Calculated properties

AlLiGeO₄ (space group Imma) by DFT-r2SCAN => bulk elastic modulus 164 GPa
AuCoO₂ (space group R3̄m) by DFT-r2SCAN => bulk elastic modulus 214 GPa